compound, symmetry, case, theory, remark, magnetocrystalline anisotropy energy (positive for an easy axis) [meV per atom], K_MCA (> 0 for an easy axis) [MJ/m³]
CrAu2, I4/mmm, +1.2% uniaxial strain along [001], DFT-PBEsol, doubtful, 0.092, 0.910